DFT results

| compound | space group | case | method | remark | result |
|---|---|---|---|---|---|
| zinc-blende CdTe | F-43m | Te vacancy | r²SCAN+rVV10 with HSE06 band edges | further charges may be stable | (+2/0) charge transition level above the VBM 0.79 eV; (+2/0) charge transition level below the CBM 0.78 eV |
| Ba2ZnB6O12 | P-1 | (001) face, Zn-terminated, with O beneath | r2SCAN meta-GGA | - | half the trace of the surface stress tensor (tensile positive) 0.4 N/m |
| Ba3CaPdO6 | R-3c | (11-20) surface, ending in 2 Ba over 2 O | r2SCAN meta-GGA | - | perpendicular relaxation of the outermost barium atoms away from the slab's central plane -0.16 Å |
| SrGaTeO5 | C2/c | (001) surface, ending in O over Te and, on the other side, ending in O over SrGaO | r2SCAN meta-GGA | - | surface energy averaged over both terminations 0.75 J m-2; azimuthally averaged mean surface stress (tensile > 0) 0.4 N/m |
| Zr9S2 | I4_1/amd | (110) face, terminated by 2 Zr, with 2 Zr and 2 Zr beneath | r2SCAN meta-GGA | - | surface formation energy 1.83 J m-2 |
| strontium metasilicate (SrSiO3) | Pm-3m | P_Si, in the growth that favours it most | r²SCAN with HSE06 band edges | - | defect formation energy E^f for a mid-gap Fermi level 2.43 eV |
| CuAu-I ordered InGaAs2 | P-4m2 | Si_Ga–V_In pair, an ordered alloy | r2SCAN meta-GGA | Si_Ga–v_In can rearrange into a lower defect; v_In can rearrange into a lower defect | binding energy Eb for Si_Ga^+1 + V_In^-1 → (Si_Ga–V_In)^0 (positive means attraction) 0.41 eV |
| Cu2HgSnSeS3 | Cm | F_Se, in the growth that favours it most | r²SCAN with HSE06 band edges | - | charge-state +1 formation energy (EF at the VB maximum) 0.52 eV; charge-state 0 formation energy (EF at the VB maximum) 1.14 eV; charge-state -1 formation energy (EF at the VB maximum) 1.86 eV |
| Ti5Ga2C3 | R-3m | (10-11) face, Ti-terminated, with C, Ga, Ti and Ti beneath | r2SCAN meta-GGA | - | work function 3.28 eV |
| Sr2GaSiP | P2_1/m | Mg_Ga | r²SCAN+rVV10 with HSE06 band edges | - | (0/-1) charge transition level above the VBM 0.01 eV; (0/-1) charge transition level below the CBM 0.43 eV |
| barium tetragermanate-type BaSi4O9 | P321 | Tb_Ba | r²SCAN with HSE06 band edges | 4f levels left out | (+1/0) charge transition level above the VBM 4.68 eV; (+1/0) charge transition level below the CBM 1.77 eV |
| AgMgO2 | Cmmm | (130) face, terminated by a half-occupied layer of AgMg, with O beneath | r2SCAN meta-GGA | - | surface formation energy 1.19 J m-2 |
| YCuS2 | Pnma | Sm on Y's site, in the growth that favours it most | r²SCAN with HSE06 band edges | - | charge-state 0 formation energy (EF at the VB maximum) 0.23 eV; charge-state -1 formation energy (EF at the VB maximum) 3.19 eV; charge-state -2 formation energy (EF at the VB maximum) 6.21 eV |
| In3AsP2 | Cc | V_As | r²SCAN+rVV10 with HSE06 band edges | further charges may be stable | zero-phonon energy for hole capture at a centre of charge -1 0.64 eV; structural relaxation energy after a defect of charge -1 captures a hole 0.26 eV; mean energy of the phonons coupled to hole capture by a centre of charge -1 12 meV; lower bound on the Huang–Rhys factor S for hole capture in charge state -1 20.9; classical barrier for nonradiative hole capture in charge state -1 0.14 eV; peak emission energy Eem for hole capture at charge -1 (if radiative) 0.38 eV |
| chromium oxybromide (CrOBr) | Pmmn | (001) face, Br-terminated, with Cr beneath | r²SCAN+U+rVV10 | - | local magnetic moment of the topmost Cr atoms 2.47 Bohr magnetons |
| BiCoSeO6 | P-31c | (0001) face, terminated by a half-occupied layer of Bi, with 3 O beneath, from the bulk band edges | HSE06 hybrid DFT | - | ionization potential 5.62 eV |